Computed values

crystal & symmetry & theory & result \\
\hline
HfTiIrCu & F-43m & DFT-r2SCAN & unscreened Drude plasma energy 3.86 eV; lowest plasmon frequency 14.97 eV; localized surface plasmon resonance quality factor −ε1/ε2 at 633 nm 0.46; solar absorptivity of the opaque material 44 %; luminous transmittance T_lum for a 10 nm thin film 49 %; average interband ε₂ between 800 and 2500 nm 42 \\
rhombohedral LaNi2Cu & R-3m & DFT-r2SCAN & maximum ρλ over the transport axes 25.0 ×10⁻¹⁶ Ω m² \\
tetragonal Ni2Rh5Pt & I4/mmm & DFT-r2SCAN & ⟨V_Bader⟩(Ni) 10.2 Å³; ⟨V_Bader⟩(Rh) 14.1 Å³; ⟨V_Bader⟩(Pt) 16.0 Å³ \\
cubic Mn2TiSb & Fm-3m & DFT-r2SCAN & ⟨V_Bader⟩(Mn) 14.2 Å³; ⟨V_Bader⟩(Ti) 12.0 Å³; ⟨V_Bader⟩(Sb) 23.9 Å³ \\
tetragonal Ru2HfSb & P4/mmm & DFT-r2SCAN & average interband ε₂ between 800 and 2500 nm 18 \\
hexagonal BaHfAu2Ga2 & P-6m2 & DFT-r2SCAN & Ba 5d partial density of states at the Fermi level per eV per Ba atom 1.05; Hf 5d partial density of states at the Fermi level per eV per Hf atom 1.14; Au 5d partial density of states at the Fermi level per eV per Au atom 0.048; Ga 4s partial density of states at the Fermi level per eV per Ga atom 0.023; Ga 4p partial density of states at the Fermi level per eV per Ga atom 0.15 \\
orthorhombic LaCoGe2 & Cmcm & DFT-r2SCAN & La 5d partial density of states at the Fermi level per eV per La atom 0.29; La 4f partial density of states at the Fermi level per eV per La atom 0.054; Co 3d partial density of states at the Fermi level per eV per Co atom 0.57; Ge 4s partial density of states at the Fermi level per eV per Ge atom 0.023; Ge 4p partial density of states at the Fermi level per eV per Ge atom 0.16 \\
triclinic Li2NpMo2O10 & P-1 & r2SCAN+U & atomic volume 15.0 Å3/atom \\
rhombohedral Y4RhCu2Zn & R-3m & DFT-r2SCAN & L* 70; CIELAB a* (+ red, − green) 0.00; b* 2; chroma C* 2 \\
monoclinic Li3CeSc2Se6 & C2/m & DFT-r2SCAN & energy offset ΔE to the next same-spin valence band 1.35 eV; energy separation between the spin-up and spin-down valence-band maxima 1.32 eV \\
BaSr(CN2)Br2 & Cm & DFT-r2SCAN & ⟨q_Bader⟩(Ba) 1.58 e; ⟨q_Bader⟩(Sr) 1.63 e; ⟨q_Bader⟩(C) 1.69 e; ⟨q_Bader⟩(N) -1.65 e; ⟨q_Bader⟩(Br) -0.80 e \\
monoclinic V2Rh3Ir3 & Pm & DFT-r2SCAN & unscreened Drude plasma energy 4.89 eV; minimum principal-axis bare plasma energy ħω_p,min 4.66 eV; solar absorptivity of the opaque material 33 %; luminous transmittance T_lum for a 10 nm thin film 5 %; hyperbolic spectral bandwidth Δ(ħω) 0.00 eV; average interband ε₂ between 800 and 2500 nm 46 \\
Sr2Ni2Ge & R-3m & r2SCAN+rVV10 & Ni NQCC (absolute value) 15.6 MHz; position of the highest-frequency peak in the nickel NQR spectrum 7.81 MHz; Vzz at the Ge nucleus 12.3 ×10²¹ V/m²; (Vxx − Vyy)/Vzz at the Ge site 0.00; Ge NQCC (absolute value) 58.1 MHz; position of the highest-frequency peak in the germanium NQR spectrum 9.68 MHz \\
monoclinic EuHfO3Cl & C2/m & DFT-r2SCAN & electron band mass 7.80 m_0 \\
tetragonal Ni4IrPd3 & I4/mmm & DFT-r2SCAN & d ln M/d ln V 0.84; B 205 GPa \\
orthorhombic Ca2PuTe3 & Immm & r2SCAN+rVV10 & D(EF) with spin-orbit interaction 0.54 per eV per atom \\
orthorhombic VSe2 & Fmm2 & r2SCAN+rVV10 & closest V–Se contact distance 2.49 Å \\
cubic Fe2NbSn & Fm-3m & DFT-r2SCAN & wavelength of the reflectance dip 560 nm; minimum reflectance of the dip 46 % \\
tetragonal Pd8Zn & I4/mmm & DFT-r2SCAN & reflectance at 450 nm 63 %; reflectance at 550 nm 68 %; reflectance at 633 nm 71 %; reflectance at 650 nm 71 % \\
triclinic C4H12BKO12Sr & P1 & r2SCAN+rVV10 & ratio of bulk to shear moduli (K/G) 2.53; longitudinal wave velocity 5.21 km s⁻¹; transverse sound velocity 2.65 km s⁻¹; average sound velocity 2.97 km s⁻¹; θD 424 K; minimum lattice contribution to the thermal conductivity 1.3 W/(m·K) \\
MoNiPd & Imm2 & DFT-r2SCAN & g(EF) 0.67 per eV per atom \\
rhombohedral ordered Rb0.5Na0.5GaBr4 & R-3 & r2SCAN+rVV10 & hull distance 0.0 meV atom⁻¹; cohesive energy Ec 2.97 eV atom⁻¹; ρ_calc 3.90 g/cm^3 \\
monoclinic MnTaS4 & C2/m & r2SCAN+rVV10 & real part of the dielectric constant at a wavelength of 633 nm 8.3; absorptive part ε2 of the complex permittivity for 633 nm light 9.6 \\
monoclinic BaSr6Ir & C2/c & DFT-r2SCAN & d ln M/d ln V -0.81; B 11.8 GPa \\